Within rev-vdW-DF2, subsurface P interstitial in Si-terminated C49-TiSi2(021) (axes a < c < b, 1.2 P atoms/nm², most stable site 2.37 to 4.73 Å deep) (remark: the real surface would probably be partly covered by its own adatoms; metastable, as a structure with a displaced host atom lies over 1 eV lower) is found to have a vibrational wavenumber of P in the frozen host (lowest of its three modes) of 339 cm^-1, a frequency ν of the second stiffest of the three localized P modes with the host held fixed of 341 cm^-1 and a P vib. freq. (fixed host, max. of 3 modes) of 511 cm^-1.